Relaxed structures from a DFT study of these cases:
- B on C's site with added H near the interface of SiO2 on the polar faces of 4H-SiC
- B on C's site near the interface of SiO2 on the polar faces of 4H-SiC

They can include metastable forms and reference structures, such as a clean host or a free molecule. Learned potentials proposed many of the starting structures, and made any amorphous part.

A periodic cell (BC90H8O63Si120, charge +4, net moment 1 μB), relaxed in r2SCAN:
282
Lattice="11.0972 0 0 -0.4268 11.089 0 -0.8096 0.6209 25.9901" pbc="T T T"
C 4.056 4.631 0.485
C 4.929 1.631 0.625
C 3.18 7.625 0.597
C 10.858 0.104 0.731
C 7.971 1.037 0.688
C 1.887 2.382 0.731
C 10.01 3.035 0.749
C 7.026 3.879 0.746
C 0.953 5.273 0.664
C 9.214 6.035 0.746
C 6.176 6.854 0.673
C 8.291 9.023 0.675
C 2.323 10.562 0.726
C 0.2 8.288 0.771
C 5.308 9.812 0.753
Si 3.623 2.902 1.214
Si 2.765 5.876 1.155
Si 7.027 10.323 1.242
Si 6.579 2.17 1.323
Si 5.732 5.132 1.275
Si 7.844 7.351 1.343
Si 4.881 8.09 1.31
Si 1.911 8.832 1.32
Si 4.03 11.046 1.336
Si 1.459 0.659 1.353
Si 0.587 3.559 1.367
Si 8.73 4.296 1.365
Si -0.219 6.626 1.437
Si 9.984 9.509 1.36
Si 9.635 1.355 1.473
C 3.623 2.894 3.141
C 2.749 5.841 3.102
C 1.474 0.665 3.236
C 6.605 2.141 3.208
C 0.619 3.606 3.238
C 8.741 4.354 3.233
C 5.733 5.106 3.173
C 7.891 7.309 3.214
C 4.887 8.064 3.193
C 1.911 8.803 3.209
C 10.011 9.516 3.24
C 7.045 10.304 3.164
C 4.042 11.028 3.217
C 9.61 1.381 3.306
C -0.215 6.567 3.267
Si 6.173 0.424 3.841
Si 3.187 1.176 3.835
Si 5.311 3.384 3.82
Si 2.342 4.125 3.8
Si 7.439 5.588 3.843
Si 4.453 6.339 3.81
Si 1.508 7.08 3.844
Si 6.592 8.573 3.824
Si 3.611 9.304 3.847
Si 0.215 1.891 3.905
Si 8.306 2.628 3.868
Si 10.445 4.838 3.877
Si 9.585 7.813 3.886
Si 0.627 10.029 3.868
Si 8.73 10.75 3.885
C 6.18 0.411 5.731
C 3.19 1.167 5.736
C 8.313 2.631 5.743
C 5.321 3.376 5.718
C 2.344 4.127 5.708
C 7.449 5.591 5.734
C 4.459 6.337 5.715
C 1.498 7.071 5.736
C 6.597 8.559 5.721
C 3.613 9.291 5.736
C 0.21 1.894 5.781
C 10.448 4.848 5.756
C 9.592 7.804 5.762
C 0.63 10.027 5.764
C 8.732 10.751 5.766
Si 6.605 2.135 6.343
Si 1.492 0.665 6.394
Si 9.589 1.392 6.376
Si 3.615 2.892 6.352
Si 0.647 3.625 6.372
Si 8.736 4.356 6.364
Si 5.737 5.103 6.352
Si 2.768 5.837 6.373
Si -0.208 6.574 6.369
Si 7.872 7.321 6.359
Si 4.891 8.059 6.362
Si 1.916 8.794 6.382
Si 10.021 9.529 6.395
Si 7.024 10.274 6.385
Si 4.044 11.013 6.357
C 6.609 2.131 8.216
C 3.608 2.897 8.243
C 8.74 4.356 8.248
C 5.733 5.108 8.244
C -0.204 6.58 8.247
C 7.869 7.331 8.236
C 4.038 11.001 8.243
C 1.488 0.67 8.291
C 9.585 1.39 8.255
C 0.652 3.628 8.258
C 2.766 5.84 8.277
C 4.893 8.06 8.262
C 1.914 8.794 8.278
C 10.018 9.534 8.28
C 7.02 10.278 8.282
Si 7.002 3.851 8.832
Si 9.171 6.114 8.831
Si 7.88 0.916 8.907
Si 4.901 1.646 8.855
Si 1.926 2.399 8.92
Si 10.047 3.102 8.853
Si 4.041 4.599 8.915
Si 1.061 5.345 8.916
Si 6.173 6.829 8.891
Si 3.198 7.563 8.919
Si 0.206 8.3 8.905
Si 8.304 9.044 8.907
Si 5.314 9.784 8.914
Si 2.345 10.521 8.909
Si -0.656 11.262 8.91
C 10.06 3.092 10.723
C 6.986 3.852 10.697
C 9.165 6.126 10.682
C 7.881 0.919 10.828
B 4.862 1.661 10.822
C 1.907 2.412 10.835
C 4.04 4.614 10.832
C 1.053 5.346 10.83
C 6.17 6.834 10.792
C 3.196 7.568 10.831
C 0.193 8.298 10.797
C 8.295 9.048 10.803
C 5.315 9.784 10.828
C 2.322 10.521 10.806
C -0.671 11.274 10.805
Si 8.746 4.375 11.127
Si 1.463 0.68 11.441
Si 5.768 5.105 11.427
Si -0.264 6.573 11.425
Si 7.88 7.308 11.415
Si 10.007 9.546 11.423
Si 9.599 1.435 11.493
Si 6.694 2.2 11.546
Si 0.592 3.645 11.498
Si 2.745 5.858 11.498
Si 4.894 8.052 11.503
Si 1.882 8.789 11.454
Si 7.021 10.279 11.472
Si 3.536 2.968 11.617
Si 3.993 10.919 11.577
C 8.739 4.33 12.85
C 1.477 0.68 13.286
C 5.818 5.08 13.295
C -0.287 6.538 13.32
C 7.903 7.269 13.303
C 1.876 8.797 13.317
C 10.016 9.56 13.284
C 7.02 10.278 13.349
C 6.628 2.175 13.441
C 0.562 3.63 13.431
C 2.78 5.862 13.391
C 4.92 8.055 13.43
C 9.584 1.452 13.453
C 3.569 2.938 13.531
C 4.013 10.963 13.456
Si 7.637 5.447 13.839
Si 8.369 2.891 13.947
Si 10.191 4.809 13.894
Si 1.41 7.081 13.946
Si 9.591 7.823 13.889
Si 0.609 10.05 13.927
Si 6.171 0.414 14.021
Si 3.153 1.145 14.02
Si 0.226 1.878 14.038
Si 5.35 3.427 14.03
Si 4.552 6.302 13.974
Si 6.663 8.527 14.004
Si 8.727 10.774 13.972
Si 2.22 4.218 14.119
Si 3.544 9.197 14.1
C 8.726 4.431 15.184
H 1.247 7.155 15.39
O 9.534 7.954 15.51
O 6.043 0.422 15.62
O 2.951 1.021 15.636
O 5.53 3.645 15.642
O 4.79 6.165 15.587
O 6.989 8.564 15.623
O 0.659 10.225 15.561
O 8.731 10.52 15.592
O 0.437 1.675 15.679
O 1.929 4.509 15.707
O 3.302 8.912 15.69
Si 8.483 9.013 16.185
Si 1.522 0.55 16.278
H 8.709 4.473 16.271
Si 5.172 4.924 16.587
O 2.414 6.747 17.136
Si 6.225 0.738 17.194
H 10.442 1.843 17.193
Si 2.364 5.134 17.163
Si 3.065 8.237 17.177
O 7.46 1.772 17.309
O 3.847 4.554 17.421
O 6.252 5.303 17.709
O 8.747 8.967 17.744
O 4.891 1.453 17.78
O 4.538 8.165 17.81
O 1.64 0.43 17.866
O 6.081 10.389 17.89
O 10.014 1.536 18.001
O 2.079 9.121 18.096
Si 8.594 2.163 18.401
O 1.473 4.563 18.376
O 8.706 3.787 18.505
O 8.944 6.488 18.708
Si 5.57 9.055 18.671
Si 8.381 7.985 18.979
Si 1.46 10.333 18.981
O 6.769 8.057 19.08
Si 4.557 2.211 19.183
O 2.99 2.588 19.3
Si 5.881 5.043 19.315
O 5.484 3.485 19.442
Si 8.702 5.081 19.489
Si 1.876 3.673 19.691
O 0.033 10.025 19.65
O 8.122 1.468 19.785
H 4.827 5.931 19.795
O 4.823 9.546 19.999
O 0.53 2.962 20.247
O 7.24 5.228 20.173
O 2.478 10.672 20.211
O 4.963 1.155 20.329
O 9.034 8.586 20.315
O 9.817 4.869 20.633
Si 4.035 10.758 20.691
Si 10.069 9.714 20.823
O 2.43 4.632 20.909
Si 8.647 1.181 21.279
Si -0.53 3.6 21.304
O 9.234 11.005 21.324
O 9.488 2.495 21.747
O 1.06 6.715 21.742
O -0.228 9.066 22.084
O 7.341 0.932 22.23
Si 1.631 5.255 22.172
O 4.498 10.649 22.247
O 0.375 4.249 22.522
Si 0.201 7.668 22.72
Si 5.612 11.508 23.054
O 9.961 6.82 23.166
O 2.501 5.525 23.525
O 5.229 1.548 23.857
O 1.134 7.929 24.039
O 8.813 4.462 24.082
O 4.117 3.703 24.208
O 9.765 2.022 24.3
O 5.088 5.98 24.3
O 3.953 8.184 24.25
O 6.719 8.21 24.275
O 2.415 10.124 24.319
O 8.721 10.356 24.314
O 6.153 10.626 24.3
O 0.006 11.221 24.307
O 2.606 1.601 24.35
Si 9.582 5.872 24.386
Si 3.677 5.178 24.568
Si 4.068 2.205 24.716
Si 2.451 8.563 24.717
Si 5.333 7.506 24.778
Si 7.324 9.661 24.795
Si 9.641 11.61 24.842
Si 1.507 11.321 24.86
Si 8.794 3.109 25.003
O 7.439 2.126 25.308
O -0.122 5.736 25.278
O 8.587 6.767 25.351
H 0.994 3.017 25.625
H 6.246 4.485 25.641
H 4.467 10.443 25.65
H -0.633 8.855 25.666

A periodic cell (BC90H8O63Si120, charge +1, net moment 2 μB), relaxed in r2SCAN:
282
Lattice="11.0972 0 0 -0.4268 11.089 0 -0.8096 0.6209 25.9901" pbc="T T T"
C 4.063 4.635 0.494
C 4.932 1.634 0.633
C 3.174 7.625 0.614
C 10.853 0.109 0.748
C 7.963 1.039 0.719
C 1.887 2.381 0.744
C 0.973 5.3 0.712
C 6.162 6.862 0.686
C 8.28 9.024 0.689
C 2.319 10.559 0.742
C 10.014 3.049 0.77
C 7.035 3.888 0.762
C 9.186 6.065 0.8
C 0.185 8.287 0.789
C 5.305 9.814 0.769
Si 3.627 2.898 1.216
Si 2.756 5.854 1.152
Si 6.597 2.174 1.328
Si 5.74 5.13 1.277
Si 7.856 7.32 1.337
Si 4.88 8.084 1.315
Si 1.898 8.818 1.324
Si 7.036 10.319 1.251
Si 4.034 11.042 1.342
Si 1.46 0.659 1.36
Si 0.605 3.577 1.365
Si 8.739 4.316 1.372
Si -0.223 6.585 1.42
Si 9.985 9.498 1.361
Si 9.636 1.362 1.476
C 3.621 2.898 3.148
C 2.753 5.844 3.112
C 1.47 0.667 3.245
C 6.598 2.15 3.218
C 0.619 3.608 3.248
C 8.738 4.357 3.248
C 5.732 5.111 3.181
C 7.879 7.317 3.224
C 4.882 8.069 3.203
C 1.906 8.804 3.217
C 10.003 9.519 3.247
C 7.038 10.309 3.176
C 4.037 11.034 3.225
C 9.606 1.385 3.315
C -0.219 6.571 3.277
Si 6.175 0.427 3.838
Si 3.186 1.177 3.835
Si 5.312 3.387 3.82
Si 2.341 4.128 3.8
Si 7.44 5.593 3.84
Si 4.451 6.34 3.807
Si 1.499 7.072 3.836
Si 6.594 8.57 3.821
Si 3.608 9.303 3.844
Si 0.213 1.894 3.904
Si 8.305 2.632 3.867
Si 10.447 4.843 3.876
Si 9.584 7.804 3.875
Si 0.622 10.026 3.864
Si 8.729 10.749 3.882
C 6.175 0.415 5.735
C 3.187 1.172 5.742
C 8.309 2.633 5.749
C 5.317 3.381 5.725
C 2.341 4.13 5.714
C 7.445 5.595 5.738
C 4.457 6.341 5.72
C 1.495 7.074 5.739
C 6.593 8.564 5.728
C 3.609 9.296 5.741
C 0.206 1.897 5.785
C 10.445 4.85 5.761
C 9.588 7.807 5.763
C 0.625 10.029 5.766
C 8.728 10.754 5.77
Si 6.599 2.14 6.343
Si 5.733 5.109 6.349
Si 1.488 0.668 6.391
Si 9.584 1.395 6.372
Si 3.611 2.898 6.353
Si 0.643 3.629 6.368
Si 8.732 4.36 6.36
Si 2.765 5.844 6.369
Si -0.213 6.579 6.362
Si 7.868 7.327 6.354
Si 4.887 8.065 6.358
Si 1.911 8.798 6.377
Si 10.014 9.531 6.389
Si 7.018 10.277 6.382
Si 4.04 11.019 6.358
C 6.603 2.132 8.219
C 3.604 2.901 8.246
C 8.735 4.359 8.248
C 5.728 5.11 8.244
C -0.21 6.584 8.246
C 7.865 7.333 8.237
C 4.036 11.006 8.249
C 1.485 0.673 8.291
C 9.582 1.392 8.254
C 0.647 3.63 8.256
C 2.76 5.845 8.277
C 4.889 8.063 8.263
C 1.91 8.799 8.278
C 10.014 9.537 8.28
C 7.017 10.281 8.284
Si 10.043 3.106 8.847
Si 6.996 3.855 8.828
Si 9.166 6.116 8.825
Si 7.876 0.92 8.903
Si 4.894 1.658 8.865
Si 1.919 2.405 8.917
Si 4.033 4.606 8.912
Si 1.055 5.348 8.909
Si 6.168 6.831 8.887
Si 3.192 7.567 8.914
Si 0.202 8.303 8.899
Si 8.3 9.047 8.901
Si 5.31 9.787 8.914
Si 2.342 10.527 8.908
Si -0.659 11.266 8.904
C 10.051 3.094 10.716
C 6.98 3.846 10.694
C 9.162 6.121 10.68
C 7.888 0.915 10.827
B 4.851 1.656 10.835
C 1.895 2.417 10.834
C 4.029 4.627 10.83
C 1.048 5.347 10.826
C 6.168 6.825 10.79
C 3.192 7.572 10.828
C 0.192 8.297 10.796
C 8.298 9.044 10.802
C 5.317 9.769 10.829
C 2.325 10.523 10.807
C -0.665 11.273 10.803
Si 8.741 4.363 11.115
Si 1.472 0.68 11.427
Si 5.763 5.093 11.41
Si -0.263 6.568 11.41
Si 7.881 7.3 11.401
Si 1.888 8.793 11.439
Si 10.012 9.543 11.41
Si 9.602 1.428 11.472
Si 6.684 2.179 11.52
Si 0.592 3.637 11.477
Si 2.747 5.857 11.478
Si 4.898 8.046 11.485
Si 7.023 10.273 11.457
Si 3.548 2.956 11.583
Si 4.014 10.926 11.558
C 8.731 4.335 12.841
C 1.477 0.68 13.281
C 5.81 5.078 13.288
C -0.291 6.538 13.312
C 7.898 7.27 13.298
C 1.874 8.797 13.312
C 10.014 9.56 13.279
C 7.018 10.277 13.343
C 9.583 1.452 13.446
C 6.624 2.173 13.43
C 0.557 3.63 13.425
C 2.774 5.862 13.382
C 4.915 8.051 13.425
C 3.563 2.938 13.523
C 4.013 10.959 13.454
Si 7.632 5.442 13.82
Si 8.365 2.885 13.922
Si 10.19 4.803 13.872
Si 1.41 7.077 13.925
Si 9.591 7.819 13.87
Si 0.612 10.048 13.91
Si 6.169 0.414 14.002
Si 3.157 1.145 13.999
Si 0.225 1.876 14.017
Si 5.343 3.419 14.004
Si 4.547 6.297 13.952
Si 6.66 8.523 13.986
Si 8.727 10.774 13.953
Si 2.225 4.209 14.092
Si 3.547 9.199 14.078
C 8.724 4.423 15.17
H 1.248 7.153 15.371
O 9.532 7.95 15.499
O 6.056 0.421 15.612
O 2.951 1.022 15.625
O 5.523 3.633 15.627
O 4.781 6.16 15.577
O 6.984 8.563 15.615
O 0.661 10.218 15.553
O 8.73 10.52 15.582
O 0.43 1.666 15.672
O 1.943 4.503 15.694
O 3.309 8.916 15.682
Si 8.481 9.01 16.161
Si 1.523 0.546 16.256
H 8.707 4.462 16.256
Si 5.173 4.917 16.559
H 10.407 1.787 17.129
Si 2.373 5.131 17.14
O 2.422 6.746 17.134
Si 6.22 0.742 17.177
Si 3.069 8.237 17.156
O 7.448 1.779 17.321
O 3.856 4.556 17.419
O 6.256 5.294 17.686
O 8.746 8.961 17.725
O 4.881 1.453 17.764
O 4.538 8.168 17.808
O 6.076 10.397 17.89
O 1.214 11.509 17.852
O 10.01 1.532 17.973
O 2.084 9.113 18.092
Si 8.598 2.157 18.398
O 1.48 4.567 18.36
O 8.713 3.781 18.514
O 8.943 6.483 18.707
Si 5.57 9.059 18.664
Si 8.384 7.986 18.963
Si 1.467 10.33 18.969
O 6.772 8.06 19.07
Si 4.553 2.21 19.167
O 2.989 2.593 19.295
Si 5.88 5.038 19.288
O 5.485 3.481 19.426
Si 8.703 5.077 19.492
Si 1.875 3.687 19.682
O 0.047 10.02 19.656
O 8.142 1.457 19.784
H 4.827 5.928 19.767
O 4.83 9.545 19.999
O 0.526 2.975 20.226
O 7.232 5.226 20.157
O 2.491 10.674 20.196
O 4.967 1.155 20.309
O 9.04 8.588 20.296
O 9.812 4.867 20.64
Si 4.046 10.761 20.694
Si 10.081 9.7 20.831
O 2.431 4.644 20.895
Si 8.656 1.172 21.286
Si -0.522 3.601 21.309
O 9.243 10.995 21.317
O 9.502 2.485 21.736
O 1.051 6.706 21.749
O -0.229 9.04 22.083
O 7.341 0.93 22.216
Si 1.644 5.255 22.182
O 4.511 10.661 22.242
O 0.4 4.229 22.509
Si 0.194 7.645 22.753
Si 5.618 11.521 23.074
O 9.963 6.802 23.192
O 2.526 5.526 23.512
O 5.222 1.573 23.834
O 1.14 7.918 24.046
O 8.831 4.463 24.09
O 4.1 3.703 24.21
O 9.772 2.034 24.308
O 5.085 5.987 24.302
O 3.94 8.18 24.257
O 6.683 8.244 24.265
O 2.393 10.116 24.322
O 8.71 10.375 24.32
O 6.159 10.652 24.313
O 0.001 11.233 24.319
O 2.617 1.586 24.354
Si 9.591 5.88 24.457
Si 3.68 5.18 24.596
Si 4.07 2.208 24.738
Si 5.326 7.512 24.804
Si 2.445 8.561 24.752
Si 7.32 9.668 24.824
Si 1.5 11.318 24.886
Si 9.635 11.625 24.871
Si 8.8 3.123 25.03
O 7.45 2.138 25.313
O -0.094 5.665 25.275
O 8.554 6.77 25.345
H 0.996 3.013 25.638
H 6.257 4.498 25.657
H -0.645 8.859 25.683
H 4.463 10.444 25.666

A periodic cell (BC90H8O63Si120, charge -1), relaxed in r2SCAN:
282
Lattice="11.0972 0 0 -0.4268 11.089 0 -0.8096 0.6209 25.9901" pbc="T T T"
C 4.061 4.634 0.498
C 4.931 1.633 0.638
C 3.17 7.624 0.619
C 7.96 1.039 0.726
C 1.885 2.38 0.748
C 0.971 5.299 0.719
C 6.158 6.861 0.69
C 8.275 9.025 0.692
C 2.317 10.558 0.747
C 10.85 0.109 0.753
C 10.013 3.05 0.774
C 7.032 3.888 0.766
C 9.182 6.065 0.805
C 0.182 8.287 0.792
C 5.303 9.813 0.773
Si 3.624 2.896 1.229
Si 2.753 5.852 1.166
Si 6.596 2.173 1.341
Si 5.739 5.128 1.289
Si 7.853 7.319 1.347
Si 4.878 8.083 1.327
Si 1.894 8.816 1.336
Si 7.033 10.319 1.266
Si 1.459 0.659 1.372
Si 0.605 3.577 1.376
Si 8.737 4.316 1.383
Si -0.226 6.583 1.428
Si 9.983 9.497 1.371
Si 4.033 11.04 1.355
Si 9.633 1.362 1.487
C 2.751 5.842 3.114
C 1.468 0.666 3.248
C 6.596 2.149 3.223
C 3.62 2.897 3.151
C 0.618 3.607 3.25
C 5.729 5.11 3.185
C 7.875 7.317 3.226
C 4.879 8.069 3.206
C 1.904 8.803 3.22
C 10 9.519 3.25
C 7.035 10.309 3.182
C 4.035 11.033 3.229
C 9.604 1.385 3.318
C 8.736 4.355 3.251
C -0.222 6.57 3.279
Si 5.31 3.385 3.837
Si 2.339 4.125 3.814
Si 4.449 6.338 3.82
Si 1.496 7.07 3.847
Si 6.591 8.569 3.834
Si 6.172 0.426 3.856
Si 3.185 1.176 3.851
Si 0.211 1.893 3.916
Si 8.301 2.631 3.883
Si 10.445 4.842 3.887
Si 7.438 5.592 3.852
Si 9.582 7.803 3.886
Si 3.606 9.302 3.858
Si 0.619 10.025 3.877
Si 8.726 10.749 3.895
C 6.172 0.414 5.741
C 3.186 1.171 5.747
C 5.314 3.379 5.731
C 2.34 4.127 5.717
C 7.442 5.594 5.739
C 4.454 6.339 5.721
C 1.493 7.072 5.739
C 6.591 8.564 5.731
C 3.607 9.296 5.744
C 0.204 1.896 5.786
C 8.304 2.631 5.754
C 10.444 4.849 5.761
C 9.585 7.806 5.765
C 0.623 10.029 5.768
C 8.725 10.754 5.773
Si 1.487 0.669 6.406
Si 9.582 1.396 6.388
Si 6.593 2.137 6.372
Si 3.61 2.895 6.38
Si 0.641 3.629 6.381
Si 8.729 4.359 6.373
Si 5.729 5.105 6.364
Si 2.762 5.842 6.381
Si -0.216 6.577 6.372
Si 7.864 7.325 6.366
Si 4.884 8.063 6.372
Si 1.909 8.796 6.389
Si 10.012 9.532 6.401
Si 7.014 10.278 6.399
Si 4.037 11.018 6.384
C 6.596 2.13 8.232
C 8.733 4.359 8.244
C 5.727 5.107 8.243
C -0.213 6.583 8.245
C 7.863 7.332 8.238
C 1.485 0.672 8.291
C 9.582 1.393 8.256
C 3.606 2.895 8.255
C 0.645 3.63 8.255
C 2.759 5.843 8.275
C 4.887 8.06 8.263
C 1.907 8.796 8.275
C 10.013 9.537 8.281
C 7.015 10.281 8.287
C 4.035 11.007 8.257
Si 6.995 3.851 8.846
Si 9.163 6.113 8.833
Si 7.874 0.925 8.923
Si 4.885 1.651 8.929
Si 1.918 2.407 8.932
Si 10.04 3.11 8.855
Si 4.03 4.603 8.924
Si 1.054 5.347 8.914
Si 6.163 6.826 8.895
Si 3.188 7.566 8.92
Si 0.2 8.302 8.906
Si 8.296 9.048 8.909
Si 5.304 9.785 8.929
Si 2.342 10.523 8.923
Si -0.656 11.27 8.914
C 10.045 3.102 10.715
C 7.007 3.862 10.694
C 9.167 6.123 10.682
C 7.912 0.918 10.832
C 1.882 2.425 10.837
C 4.025 4.638 10.83
C 1.048 5.348 10.823
C 6.169 6.818 10.791
C 3.188 7.574 10.826
C 0.19 8.292 10.795
C 8.299 9.045 10.802
C 5.317 9.752 10.831
C 2.315 10.502 10.808
C -0.653 11.274 10.804
B 4.88 1.649 10.887
Si 8.733 4.362 11.117
Si 1.488 0.679 11.412
Si 5.77 5.079 11.395
Si -0.258 6.564 11.404
Si 7.881 7.299 11.394
Si 1.891 8.799 11.425
Si 10.016 9.546 11.401
Si 7.017 10.284 11.441
Si 9.6 1.424 11.454
Si 6.63 2.165 11.477
Si 3.587 2.918 11.527
Si 0.596 3.626 11.461
Si 2.762 5.853 11.461
Si 4.905 8.049 11.467
Si 4.02 10.974 11.505
C 8.744 4.341 12.844
C 1.485 0.68 13.277
C 5.816 5.076 13.285
C -0.284 6.538 13.31
C 7.902 7.273 13.295
C 1.877 8.795 13.306
C 10.018 9.561 13.275
C 7.022 10.28 13.336
C 9.593 1.455 13.439
C 6.647 2.18 13.435
C 0.564 3.631 13.421
C 2.779 5.861 13.373
C 4.918 8.048 13.418
C 4.017 10.956 13.446
C 3.571 2.937 13.514
Si 7.638 5.439 13.813
Si 8.365 2.882 13.909
Si 10.199 4.799 13.868
Si 4.551 6.294 13.932
Si 1.421 7.075 13.91
Si 9.597 7.818 13.857
Si 0.622 10.048 13.893
Si 8.729 10.783 13.935
Si 6.168 0.427 13.977
Si 3.173 1.148 13.977
Si 0.231 1.877 13.997
Si 5.351 3.406 13.98
Si 6.659 8.528 13.969
Si 2.245 4.197 14.064
Si 3.557 9.212 14.051
C 8.736 4.421 15.17
H 1.259 7.149 15.358
O 9.537 7.952 15.493
O 0.669 10.213 15.547
O 6.062 0.412 15.603
O 2.96 1.025 15.616
O 5.519 3.626 15.621
O 4.772 6.16 15.571
O 6.985 8.567 15.61
O 8.733 10.526 15.574
O 0.428 1.662 15.667
O 1.962 4.498 15.683
O 3.317 8.918 15.672
Si 8.483 9.014 16.135
Si 1.531 0.548 16.228
H 8.721 4.472 16.255
Si 5.173 4.912 16.534
H 10.39 1.746 17.081
Si 2.385 5.129 17.116
O 2.429 6.745 17.143
Si 3.072 8.237 17.129
Si 6.213 0.745 17.154
O 7.434 1.788 17.329
O 3.867 4.56 17.427
O 6.257 5.29 17.673
O 8.745 8.965 17.709
O 4.875 1.455 17.758
O 4.535 8.174 17.808
O 1.218 11.508 17.835
O 6.071 10.412 17.898
O 10.01 1.544 17.95
O 2.09 9.106 18.087
O 1.49 4.573 18.349
Si 8.599 2.158 18.384
O 8.712 3.779 18.53
O 8.943 6.488 18.71
Si 5.569 9.066 18.652
Si 8.383 7.995 18.943
Si 1.475 10.332 18.944
O 6.773 8.069 19.065
Si 4.551 2.214 19.154
O 2.987 2.593 19.303
Si 5.87 5.042 19.264
O 5.481 3.484 19.43
Si 8.69 5.083 19.491
Si 1.876 3.696 19.667
H 4.819 5.932 19.749
O 0.059 10.026 19.655
O 8.159 1.454 19.778
O 4.839 9.545 20.001
O 7.217 5.236 20.147
O 0.52 2.993 20.215
O 2.496 10.678 20.18
O 4.971 1.16 20.301
O 9.042 8.596 20.28
O 9.793 4.875 20.651
Si 4.05 10.765 20.68
Si 10.087 9.7 20.819
O 2.428 4.647 20.893
Si 8.662 1.172 21.28
Si -0.527 3.608 21.302
O 9.25 10.994 21.318
O 9.508 2.484 21.735
O 1.048 6.704 21.752
O -0.234 9.033 22.077
O 7.342 0.933 22.21
Si 1.644 5.253 22.182
O 4.509 10.671 22.234
O 0.398 4.229 22.505
Si 0.191 7.644 22.756
Si 5.617 11.526 23.069
O 9.961 6.801 23.197
O 2.525 5.521 23.513
O 5.22 1.578 23.832
O 1.139 7.92 24.044
O 8.833 4.461 24.091
O 4.097 3.702 24.214
O 9.77 2.034 24.312
O 5.078 5.99 24.303
O 3.934 8.181 24.261
O 6.674 8.248 24.269
O 2.386 10.115 24.326
O 8.706 10.378 24.324
O 6.159 10.654 24.304
O -0.001 11.236 24.323
O 2.62 1.581 24.357
Si 9.588 5.879 24.466
Si 3.675 5.179 24.608
Si 4.07 2.207 24.748
Si 5.32 7.513 24.816
Si 2.441 8.561 24.763
Si 7.315 9.671 24.832
Si 1.498 11.318 24.898
Si 9.632 11.626 24.882
Si 8.8 3.122 25.04
O 7.448 2.139 25.315
O -0.094 5.668 25.276
O 8.544 6.764 25.345
H 0.994 3.012 25.643
H 6.255 4.497 25.662
H -0.649 8.861 25.687
H 4.462 10.445 25.671
